First-principles data

trigonal GeNb2Ta2V7 in P-3m1 | DFT-PBEsol | formation energy -0.2 eV/atom
BaAl2Si2 in I4/mmm | DFT-PBEsol | calculated band gap 0.0 eV